First-principles data

According to PBEsol, tetragonal ordered Sr$_{0.75}$Ca$_{0.25}$Br$_{2}$ (I4/mmm) has a conduction-band effective mass of 0.35 m_0. At the PBEsol+D3(BJ) level, orthorhombic ZnCaO$_{2}$ (Pnma) shows a conduction-band effective mass of 0.34 m_0.